| crystal | symmetry | functional | calculated band gap [eV] |
|---|---|---|---|
| SrAs2Se3S | P1 | evGW0@r2SCAN | 2.24 |
| Ni4SeO3 | I-42m | DFT-r2SCAN | 0.00 |